Computed values

r2SCAN+rVV10 with HSE06 band edges predicts that the MoS2(0001) (R3m)/GaS(0001) (P63/mmc) interface has a valence-band offset (MoS2 minus GaS) of 0.522 eV and a conduction-band offset (MoS2 minus GaS) of -0.344 eV.
r2SCAN+rVV10 with HSE06 band edges gives the AgInO2(01-12) (R-3m)/SnO2(110) (P42/mnm) interface a valence-band offset (AgInO2 minus SnO2) of 1.20 eV and a conduction-band offset (AgInO2 minus SnO2) of -0.0396 eV.
r2SCAN+rVV10 with HSE06 band edges predicts that the BaZrO3(110) (Pm-3m)/PbF2(110) (Fm-3m) interface, lattice match 2 has a valence-band offset (BaZrO3 minus PbF2) of 1.10 eV and a conduction-band offset (BaZrO3 minus PbF2) of 0.353 eV.
r2SCAN+rVV10 with HSE06 band edges gives the Rb2P3(111) (Fmmm)/InP(100) (F-43m) interface a valence-band offset (Rb2P3 minus InP) of 0.298 eV and a conduction-band offset (Rb2P3 minus InP) of 0.272 eV.